DFT results

Task: estimate the B2GP-PLYP-D3(BJ)//ωB97X-D3(BJ) result for the ZrCl2⁺ + OH + 2e⁻ channel in electron ionization of gas-phase ZrCl2(OH) (remark: not checked against measurements).
Answer: 0 K thermochemical limit for the reaction 12.95 eV

Q: What does r2SCAN+rVV10 give for HCOOH adsorbed on hydroxylated monoclinic HfO2(-111), with 2.3 terminal OH, 2.3 bridging OH and 2.3 H2O per nm² (coverage 0.76 per nm², intact) (remark: at best metastable, as a reacted form is lower in r2SCAN+rVV10)?
A: The slab deformation energy is 0.59 eV, the adsorbate deformation energy is 0.52 eV, the interaction term of the adsorption energy, with adsorbate and surface in their deformed geometries is -2.43 eV, the adsorption energy contribution from nonlocal vdW correlation is -0.26 eV, the ΔZPE of adsorption is 0.00 eV and the highest harmonic wavenumber of the adsorbate is 3060 cm⁻¹.

Task: estimate the PBEsol on r2SCAN+rVV10 geometries result for a wurtzite Al0.67Sc0.33N(0001) thin-film capacitor with its top and bottom V(001) electrodes shorted together (8 cation planes thick, ordered alloy with zigzag chains of the rarer cation, bcc V strained to fit the film, single domain) (remark: not checked against measurements; the electrode is strained by up to 5.4%; an interface reacted; a band edge is near the Fermi level in r2SCAN+rVV10, so carriers may spill into the film).
Answer: through-thickness electric field in the film (positive along P, negative against it) -4.2 MV/cm

Q: What does PBEsol + Landauer transport give for Si_Ni substitution at the Σ3 (112)[1-10] STGB in CsCl-type NiAl (areal solute density 2.49 atoms/nm²) (remark: the same calculation in r2SCAN missed its lab check on pure metals' clean boundaries; the solute changed the boundary's structure; may not be converged)?
A: The excess specific resistance relative to the clean boundary is 0.232 fΩ m², the areal resistance is 0.512 fΩ m², the 1 − T̄ (T̄ = mean electron transmission probability) is 35.0 % and the G/A (Landauer) is 0.6830 ×10¹⁵ S/m².

Task: estimate the DFT-r2SCAN result for Cl interstitial in amorphous In-Zn-O (In:Zn = 5:1) (at a site where it is a chloride anion at net charge -1, Cl bound to In neighbors at 2.64 and 2.92 Å, electron chemical potential at the CBM, μ_Cl = ½μ(Cl2)) (remark: a learned potential made the glass; not checked against measurements; one site in one model).
Answer: defect formation energy, q = -1 0.02 eV

Q: What does RPBE//rev-vdW-DF2 give for AlH on Ir(111) (remark: the same calculation in rev-vdW-DF2 missed its lab check)?
A: The formation energy referenced to solid aluminum and H2 gas is -1.41 eV.

Task: estimate the scalar-relativistic r2SCAN result for an isolated system of one neutral tungsten atom and one neutral gold atom (ΔE = E_pair − ΣE_atom, lowest electronic state identified) (remark: not checked against measurements).
Answer: pair interaction energy at an interatomic distance of 1 Å 311.3 eV

Q: What does RPBE on r2SCAN+rVV10 geometries give for lone aluminum atom on a free-standing one-layer 1T-TiS2 membrane with two S vacancies, one in each face and as near each other as possible (remark: the same calculation in r2SCAN+rVV10 missed its lab check; the empty opening is metastable)?
A: The E_ads at the most favorable site, referenced to the isolated atom, positive for binding is 2.62 eV, the transition-state energy for penetration relative to the free atom is -1.17 eV, the lowest-energy-site energy with respect to an adatom on the pristine monolayer is 0.29 eV and the ΔE_TS for passing through the sheet (ref. adatom on pristine sheet) is 1.74 eV.

Task: estimate the r2SCAN+rVV10//rev-vdW-DF2 result for CH3C* → CH3* + C* on Si-terminated PtSi(011) (b < a < c setting) (remark: not checked against measurements; the surface itself rearranges).
Answer: Δ_rE for separately adsorbed species 0.23 eV

Task: estimate the DFT-r2SCAN result for an O atom (bonded to 4 In; 3.25 Å from the defect) at an O vacancy holding one H (charge -1; as H on metal; the missing O was bonded to 2 In, 1 Ga and 1 Zn; nearest metals Ga at 2.1 Å, In at 2.1 Å, Zn at 2.4 Å, In at 2.5 Å and In at 3.6 Å) in non-crystalline In–Ga–Zn oxide with [In]:[Ga]:[Zn] = 3:2:1 (remark: not checked against measurements; a learned potential made the glass; metals trap two of the electrons, and in HSE06 such forms are almost never as stable as charge +1; includes a lasting rearrangement of the glass; without the cell's charged background, about 0.2 eV higher per unit of positive charge; with the core hole its sign may differ).
Answer: initial-state ΔBE(O 1s) vs. the O mean in the defect-free film -0.59 eV and O 1s binding energy shift in the initial-state approximation, relative to the same atom without the defect -0.13 eV

Q: What does DFT-PBEsol give for Te-substituted Pca2₁ HfO2, 12.5% of cation sites (zero stress, one Hf28Te4O64 special quasirandom structure (SQS)) (remark: not checked against measurements)?
A: The lattice parameter a is 5.281 Å, the b-axis lattice parameter is 5.052 Å and the cell parameter c is 5.060 Å.

Task: estimate the PBEsol + defect scattering theory result for Mn substituting for Cu in copper dialuminide in I4/mcm, No. 140 (remark: not checked against measurements; it's magnetic in only some functionals).
Answer: direction-averaged residual resistivity per atomic percent in the dilute limit 11.4 μΩ cm per at.%

Task: estimate the r2SCAN + a Boltzmann size-effect model result for NiCuSb2 in P-3m1, No. 164 (J ⟂ [-12-10] within the (10-11) surface plane, single crystal, Fuchs-Sondheimer-type diffuse surfaces with p = 0) (remark: not checked against measurements; its bulk resistivity comes from a calculation that missed its lab check).
Answer: film resistivity ρ at t = 5 nm, T = 295 K 24.7 micro-ohm cm, film resistivity ρ at t = 10 nm, T = 295 K 18.0 micro-ohm cm and film resistivity ρ at t = 20 nm, T = 295 K 14.6 micro-ohm cm

Q: What does PBE0-D3(BJ)//ωB97X-D3(BJ) give for gaseous RuI2(CO) (name: carbonyldiiodoruthenium) (remark: the singlet is spin-contaminated, so the true gap may differ much)?
A: The ΔE_elec(singlet − triplet) is 0.24 eV.

Q: What does DFT-r2SCAN give for a Zn atom (bonded to 4 O; 3.21 Å from the defect) at interstitial H (charge -1; as H on metal; nearest metals Zn at 1.6 Å, Zn at 1.7 Å, Zn at 3.2 Å, Zn at 3.2 Å and Zn at 3.2 Å) in amorphous Ga-Zn oxide (Ga:Zn = 1:5) (remark: such values missed their lab check; a learned potential made the glass; usually not the lowest form at this charge)?
A: The ⁶⁷Zn quadrupolar coupling constant C_Q is 19.3 MHz and the electric-field-gradient (EFG) asymmetry η is 0.83.

Q: What does HSE06 on r2SCAN geometries give for an In atom (bonded to 6 O; to 5 O without the defect; 3.02 Å from the defect) at interstitial H (charge -1; as a hydroxyl; nearest metals Zn at 2.5 Å, In at 2.7 Å, Ga at 2.9 Å, In at 3.0 Å and In at 3.0 Å) in amorphous InGaZnO4 (cooled at 270 K/ps) (remark: such values missed their lab check, which had only other elements; a learned potential made the glass; it may ionize in a larger cell; metals trap two of the electrons, and in HSE06 such forms are almost never as stable as charge +1; the sign means little, as η is near 1)?
A: The ¹¹⁵In quadrupole coupling C_Q (eQV_zz/h) is 253 MHz.